| compound | space group | case | theory | result |
|---|---|---|---|---|
| TaNbCo6 | P-6m2 | - | DFT (PBEsol) | D(E) averaged from about 0.2 eV below to about 0.2 eV above EF 0.977 states/eV per atom |
| cubic LaCuO3 | - | P4/mmm symmetry prior to optimization | DFT (PBEsol) | D(E) averaged from about 0.2 eV below to about 0.2 eV above EF 0.226 states/eV per atom; energy per atom referenced to the R-3c structure 22.07 meV per atom |
| SnZnSe2 | P4/mmm | in the SnZnTe2 lattice | DFT (PBEsol) | D(E) averaged from about 0.2 eV below to about 0.2 eV above EF 0.526 states/eV per atom; average band velocity magnitude at EF 5.409 10⁵ m/s |
| Fe2Pt2Ni | I4mm | - | DFT (PBE) | D(E) averaged from about 0.2 eV below to about 0.2 eV above EF 0.864 states/eV per atom; spin polarization near EF -38.35 %; maximum local spin moment 2.804 μB |